Computed values

Cu at the Σ19 (116)[1-10] symmetric tilt grain boundary in bcc Mo, 1.63 solute atoms per nm² / DFT (PBEsol) (remark: the same calculation in r2SCAN missed its lab check) / segregation energy at the most favorable segregation site, referenced to the lowest-energy bulk Mo site (negative means segregation is favorable) -1.33 eV